Calculations on H interstitial near SiO2 on polar-face 4H-SiC (7.0 Å into the 4H-SiC from interface 2, the C face, (000-1), of 4H-SiC against SiO2, bonded to 1 C + 1 Si at charge +1, bonded to 4 Si at charge -1) with r2SCAN (remark: one site in one model; shallow levels aren't counted) yield a most stable defect charge state at the valence-band edge of 4H-SiC of 1 e and a stable charge state for EF at the 4H-SiC conduction band minimum of -1 e.